DFT results

At the DFT (LDA) level, wurtzite carborundum (-3% uniaxial strain along [1-100]) shows an energy relative to the unstrained cell of 14.45 meV/atom and a uniaxial stress, positive in tension of -15.08 GPa.

According to MACE-MPA-0+D3(BJ) (machine-learned potential), S3 Sb4 Se3 (Pmc2_1, #26) (+3.6% uniaxial strain along [001]) has an energy relative to the unstrained cell of 2.829 meV/atom and a uniaxial stress, positive in tension of 0.914 GPa.

At the SevenNet-l3i5 (machine-learned potential) level, Sr2RuSnO6 (C2/m) (+1% uniaxial strain along [001]) shows an energy relative to the unstrained cell of 0.767 meV/atom and a uniaxial stress, positive in tension of 1.865 GPa.

According to PBEsol+SOC, BaSrTi2O6 (BST 50/50) (R3m, #160) (+2% biaxial strain in the (0001) plane) has an energy relative to the unstrained cell of 9.978 meV/atom and a mean in-plane stress, positive in tension of 6.282 GPa.

According to GFN1-xTB (tight binding), Ge3 Si5 Sn2 (R3m, #160) (+0.75% biaxial strain in the (0001) plane) has an energy relative to the unstrained cell of 0.961 meV/atom and a mean in-plane stress, positive in tension of 0.901 GPa.

At the PBEsol+D3 level, InAlSb2 (R3m) (+2.25% shear strain between [1-100] and [0001]) shows an energy relative to the unstrained cell of 1.085 meV/atom and a shear stress of 0.485 GPa.

At the DFT-PBEsol level, As1 Br1 Cd1 Hg1 (R3m, #160) (-2.4% uniaxial strain along [0001]) shows an energy relative to the unstrained cell of 2.383 meV/atom and a uniaxial stress, positive in tension of -1.014 GPa.

At the PET-OMat-S (machine-learned potential) level, Fe5 Ni1 (Cmmm, #65) (+6.75% shear strain between [100] and [010]) shows an energy relative to the unstrained cell of 6.809 meV/atom and a shear stress of 2.775 GPa.

At the rev-vdW-DF2 level, Mo1 S4 W1 (P-6m2, #187) (+3% uniaxial strain along [11-20], other dimensions held) shows an energy relative to the unstrained cell of 10.41 meV/atom and a uniaxial stress, positive in tension of 6.216 GPa.

At the PET-OMAD-S+D3(BJ) (machine-learned potential) level, AgCuS (Pnma) (+1.5% uniaxial strain along [010]) (remark: doubtful: it relaxed to a cell whose proportions differ from the given one's by over 8%) shows an energy relative to the unstrained cell of 1.359 meV/atom and a uniaxial stress, positive in tension of 1.873 GPa.

At the SevenNet-0 (machine-learned potential) level, Pb2HfNbO6 (P4/mmm) (-2% uniaxial strain along [100]) shows an energy relative to the unstrained cell of 4.652 meV/atom and a uniaxial stress, positive in tension of -5.370 GPa.

According to DFT-PBEsol, wurtzite gallium(III) antimonide (-1% biaxial strain in the (0001) plane) has an energy relative to the unstrained cell of 2.323 meV/atom and a mean in-plane stress, positive in tension of -1.265 GPa.

According to PBE+D3(BJ), Mo2S3Te (P3m1) (-4.5% biaxial strain in the (0001) plane, other dimensions held) has an energy relative to the unstrained cell of 68.43 meV/atom and a mean in-plane stress, positive in tension of -14.10 GPa.

At the GFN1-xTB (tight binding) level, C1 Si9 (Cm, #8) (-3.6% uniaxial strain along [001], other dimensions held) shows an energy relative to the unstrained cell of 16.11 meV/atom and a uniaxial stress, positive in tension of -7.499 GPa.

At the PBE+D3(BJ) level, S3 Se5 Sn3 Ti1 (P3m1, #156) (+1% biaxial strain in the (0001) plane, other dimensions held) shows an energy relative to the unstrained cell of 2.016 meV/atom and a mean in-plane stress, positive in tension of 1.411 GPa.

According to MACE-MPA-0 (machine-learned potential), Na1 Nb1 Se2 (P6_3/mmc, #194) (+2.4% biaxial strain in the (0001) plane) has an energy relative to the unstrained cell of 13.68 meV/atom and a mean in-plane stress, positive in tension of 4.211 GPa.